DFT results

A Sb dopant on a Ge site (Sb_Ge) in tetragonal BaAuAl₂Ge (I4mm, #107) (1 in 5) was studied in HSE06, where its substitution energy E_sub equals -0.24 eV. Within r2SCAN+D3(BJ), a Si dopant on a N site (Si_N) (site 2 of 3) in monoclinic YWN₃ (Pm, #6) (1 in 21) (remark: doubtful: it includes the strain energy of another functional's geometry) is found to have a substitution energy E_sub of 3.07 eV.